First-principles data

O vacancy near the interface of amorphous SiO2 on one-layer MoS2, z = 5.5 Å into a-SiO2 (z = 0 at interface 2), bonding neighbors: 2 Si; r2SCAN+rVV10 (remark: one site in one model; shallow levels aren't counted); stable net charge for a Fermi energy anywhere between the band edges of the MoS2 monolayer 0.00 e